Q: What does optB88-vdW//rev-vdW-DF2 give for N$_2$H$_4$(ads) → NH$_2$NH(ads) + H(ads) on Mo(110) at a PF$_3$ precoverage of 3.6 nm⁻² (1.12 nm² cell) (remark: the same calculation in rev-vdW-DF2 missed its lab check on clean surfaces' barriers; the barrier may be too high, as the path starts above the reactants' lowest state; any barrier to entering the layer is left out)?
A: The energy of the transition state relative to the gas-phase reactant is -1.46 eV.

Task: estimate the HSE result for N on B's site next to a vacancy of B in h-BN in P63/mmc (at the measured lattice, charge +1, spin 1, about C2v symmetry, nucleus: N with 2 N at 1.36 to 1.39 Å, part of the defect and with the most spin, mean of 2 alike).
Answer: net p spin on the atom (in its PAW sphere) 0.443 electrons

Task: estimate the TASK result for V_Al near the Al$_{0.5}$Ga$_{0.5}$N/GaN(0001) interface, with the Al$_{0.5}$Ga$_{0.5}$N pseudomorphic (1.0 Å into the Al0.5Ga0.5N from interface 2, the N face, (000-1), of GaN against Al0.5Ga0.5N, at a site bonded to 4 N) (remark: one site in one model; the same calculation in HSE06 missed its lab check).
Answer: transition level above valence band of GaN (0/-1) 0.77 eV, transition level above valence band of GaN (-1/-2) 1.23 eV and transition level above valence band of GaN (-2/-3) 1.59 eV

Task: estimate the HSE06-D3(BJ)//r2SCAN+rVV10 result for the ligand transfer F* + TiCl4 → Cl* + TiFCl3, which hands Cl to a top Ga atom (originally bonded to 3 N and 3 F) on GaN(0001) with F at three quarters of a monolayer relative to the top Ga layer (1.40 nm² cell) (remark: r2SCAN+rVV10 missed its lab check on barriers; a higher saddle may lie on the way; a lower path may exist; a more strongly bound state lies off this path; other bonds change too; the polar slab has an unscreened field; the saddle may be that of another motion).
Answer: overall barrier (largest rise from any state to a later one, desorption included) 2.05 eV

Q: What does r2SCAN+rVV10 give for the reaction Zr(CH3COO)2* + 2 F* → ZrF2(CH3COO)2(g) at the added Zr atom (originally bonded to 6 F) on β-ZrF$_4$(100) carrying one extra ZrF$_4$ formula unit (1.54 nm² cell) (remark: not checked against measurements)?
A: The desorption energy of the etch product is 3.17 eV.

Task: estimate the binary-encounter-Bethe (BEB) theory on G0W0 levels//ωB97X-D3(BJ) result for gaseous RhH(CO)4 (name: tetracarbonylhydridorhodium) (remark: not checked against measurements).
Answer: total electron-impact ionization cross section at 70 eV 17.7 Å², total electron-impact ionization cross section at 100 eV 17.9 Å², total electron-impact ionization cross section at 200 eV 15.2 Å², total electron-impact ionization cross section at 500 eV 9.45 Å² and total electron-impact ionization cross section at 1000 eV 5.86 Å²

Q: What does r²SCAN give for an In atom (bonded to 5 O; 2.90 Å from the defect) at interstitial H (charge -1; as H on metal; nearest metals In at 1.9 Å, In at 2.0 Å, In at 2.9 Å, In at 3.3 Å and In at 3.4 Å) in a-In$_2$O$_3$ (remark: such values missed their lab check, which had only other elements; a learned potential made the glass; the structure isn't a minimum in HSE06; usually not the lowest form at this charge)?
A: The quadrupole coupling C_Q of ¹¹⁵In is 265 MHz and the field-gradient asymmetry η is 0.32.

Task: estimate the r²SCAN result for the 11 O atoms (those within 4 Å of the defect) at an O vacancy (charge 0; the missing O was bonded to 2 In and 2 Zn; nearest metals Zn at 1.4 Å, In at 1.8 Å, Zn at 1.9 Å, In at 2.5 Å and In at 3.5 Å) in amorphous oxide with a metal composition of In:Ga:Zn = 2:1:3 (remark: not checked against measurements; a learned potential made the glass).
Answer: mean initial-state O 1s binding-energy shift (relative to the same atoms without the defect) -0.08 eV